Compound, Space group, System, Theory, Remark, Result
AlSc4N5, "R-3m, no. 166", "neutral aluminum vacancy, supercell size: 40 atoms", DFT (r2SCAN), "doubtful: the moment doesn't fit the electron count, so bands are partly filled on this k-mesh", total spin magnetic moment of the cell 2.654 μ_B; largest on-site spin moment 0.323 μ_B
NaAgF2, "Pm, no. 6", "oxygen dopant on a fluorine site (site 5 of 6), 8.33% O substitution", DFT (PBEsol), -, total spin magnetic moment of the cell 0.998 μ_B; largest on-site spin moment 0.381 μ_B
AuAlC2N4, "C2/m, no. 12", "neutral nitrogen vacancy (site 1 of 2), supercell size: 24 atoms", DFT (PBE), doubtful, total spin magnetic moment of the cell 0.111 μ_B; largest on-site spin moment 0.006 μ_B
Cd3S2Te, "P3m1, no. 156", "arsenic dopant on a tellurium site, ε_biaxial = -3%, strain plane (0001) in the ordered-cell basis, doping level 1/4", vdW-DF, "doubtful: the moment doesn't fit the electron count, so bands are partly filled on this k-mesh", total spin magnetic moment of the cell 0.553 μ_B; largest on-site spin moment 0.211 μ_B
sapphire (aluminum(III) oxide), -, "titanium dopant on an aluminum site, site fraction 1/16", DFT (PBE), -, total spin magnetic moment of the cell 0.999 μ_B; largest on-site spin moment 0.865 μ_B
silicon(IV) oxide, "I-4m2, no. 119", "silver dopant on a silicon site (site 1 of 2), 20% Ag substitution", DFT-LDA, -, total spin magnetic moment of the cell 1 μ_B; largest on-site spin moment 0.304 μ_B
Cd2SeTe, P3m1, "Bi substituting for Te, 1 in 9", DFT-LDA, doubtful, total spin magnetic moment of the cell 0.163 μ_B; largest on-site spin moment 0.025 μ_B
Sc5InN6, "P2/m, no. 10", "neutral scandium vacancy (site 2 of 3), supercell size: 24 atoms", DFT (PBEsol), doubtful, total spin magnetic moment of the cell 0.233 μ_B; largest on-site spin moment 0.056 μ_B
Mn2Co2N, "Cmmm, no. 65", "hydrogen dopant on a nitrogen site, site fraction 1/5", HSE03, -, total spin magnetic moment of the cell 47.21 μ_B; largest on-site spin moment 2.973 μ_B
Bi2OSe2, -, "neutral bismuth vacancy (4-fold site) in a sheet, supercell size: 20 atoms", DFT (r2SCAN), "doubtful: the moment doesn't fit the electron count, so bands are partly filled on this k-mesh", total spin magnetic moment of the cell 0.750 μ_B; largest on-site spin moment 0.199 μ_B
Hf2ZrTiO8, Pm, "neutral Li interstitial, 24-atom cell", PBE+U, doubtful, total spin magnetic moment of the cell 1 μ_B; largest on-site spin moment 0.477 μ_B
AuCuO, "Cmme, no. 67", "neutral native copper interstitial, supercell size: 24 atoms", TPSS, doubtful, total spin magnetic moment of the cell 0.005 μ_B; largest on-site spin moment 0.001 μ_B
MgZnO2, P3m1, "neutral Zn vacancy (site 1 of 3), 36-atom cell", DFT (r2SCAN), -, total spin magnetic moment of the cell 2 μ_B; largest on-site spin moment 0.345 μ_B
stannite copper zinc tin selenide, -, "nickel dopant on a copper site, site fraction 1/8", DFT (PBE), doubtful, total spin magnetic moment of the cell 0.195 μ_B; largest on-site spin moment 0.162 μ_B
Sc4Se3Te3, "P1, no. 1", "neutral selenium vacancy (site 1 of 2), supercell size: 30 atoms", hybrid DFT (HSE06), -, total spin magnetic moment of the cell 0.000 μ_B; largest on-site spin moment 0.286 μ_B
CaAuAs, "P63/mmc, no. 194", "neutral arsenic vacancy, supercell size: 24 atoms", SCAN, "doubtful: the moment doesn't fit the electron count, so bands are partly filled on this k-mesh", total spin magnetic moment of the cell 0.501 μ_B; largest on-site spin moment 0.028 μ_B
K2TaNbO6, "Amm2, no. 38", "neutral oxygen vacancy (site 3 of 5), supercell size: 30 atoms", DFT (PBEsol), doubtful, total spin magnetic moment of the cell 0.112 μ_B; largest on-site spin moment 0.013 μ_B
BiSbTe3, -, "silicon dopant on a bismuth site in a sheet, 25% Si substitution", DFT (PBE), "doubtful: the moment doesn't fit the electron count, so bands are partly filled on this k-mesh", total spin magnetic moment of the cell 0.778 μ_B; largest on-site spin moment 0.098 μ_B
BST 50/50, "Cm, no. 8", "phosphorus dopant on an oxygen site (site 3 of 4), 8.33% P substitution", DFT (PBEsol), doubtful, total spin magnetic moment of the cell 0.999 μ_B
Hf2TiS6, -, "neutral hafnium vacancy in a sheet, supercell size: 36 atoms", DFT (PBEsol), "doubtful: the moment doesn't fit the electron count, so bands are partly filled on this k-mesh", total spin magnetic moment of the cell 1.5 μ_B; largest on-site spin moment 0.154 μ_B
WMoSTe3, "P3m1, no. 156", "neutral sulfur vacancy, supercell size: 24 atoms", DFT (r2SCAN), doubtful, total spin magnetic moment of the cell 0.125 μ_B; largest on-site spin moment 0.045 μ_B
InAlO3, "R3c, no. 161", "neutral indium vacancy, supercell size: 40 atoms", DFT (PBE), -, total spin magnetic moment of the cell 3 μ_B; largest on-site spin moment 0.416 μ_B
CdBe4S3Se2, "Cm, no. 8", "neutral beryllium vacancy (site 2 of 4), supercell size: 30 atoms", SCAN, "doubtful: the moment doesn't fit the electron count, so bands are partly filled on this k-mesh", total spin magnetic moment of the cell 1.755 μ_B; largest on-site spin moment 0.309 μ_B
alpha-trisilicon tetranitride, -, "neutral native nitrogen interstitial, supercell size: 28 atoms", WC, -, total spin magnetic moment of the cell 1 μ_B; largest on-site spin moment 0.239 μ_B
stibiocolumbite (SbNbO4), -, "tin dopant on an antimony site, 25% Sn substitution", DFT (PBEsol), -, total spin magnetic moment of the cell 1 μ_B; largest on-site spin moment 0.105 μ_B
β-anhydrous magnesium sulfate, -, "nitrogen dopant on an oxygen site (site 2 of 3), 6.25% N substitution", DFT (PBE), -, total spin magnetic moment of the cell 1 μ_B; largest on-site spin moment 0.435 μ_B
GaAl6As7, "Cm, no. 8", "neutral arsenic vacancy (site 6 of 7), supercell size: 42 atoms", RPBE, doubtful, total spin magnetic moment of the cell 1 μ_B
MgCd2ZnS4, P3m1, "Ga substituting for Zn, 1 in 4", DFT (PBEsol), "doubtful: the moment doesn't fit the electron count, so bands are partly filled on this k-mesh", total spin magnetic moment of the cell 0.668 μ_B; largest on-site spin moment 0.176 μ_B
Cu2InAlO4, "P-6m2, no. 187", "nitrogen dopant on an oxygen site (site 4 of 4), 12.5% N substitution", DFT (PBEsol), -, total spin magnetic moment of the cell 1 μ_B; largest on-site spin moment 0.394 μ_B
CuPt-ordered InAlP2, -, "silicon dopant on an aluminum site, site fraction 1/7", PBE+D3(BJ), doubtful, total spin magnetic moment of the cell 0.476 μ_B; largest on-site spin moment 0.032 μ_B
LiF, Fm-3m, "Pd substituting for Li, 1 in 27", WC, -, total spin magnetic moment of the cell 1 μ_B; largest on-site spin moment 0.816 μ_B
Al2PAs, "P3m1, no. 156", "neutral arsenic vacancy (site 2 of 3), supercell size: 48 atoms", DFT-LDA, "doubtful: the moment doesn't fit the electron count, so bands are partly filled on this k-mesh", total spin magnetic moment of the cell 0.556 μ_B; largest on-site spin moment 0.034 μ_B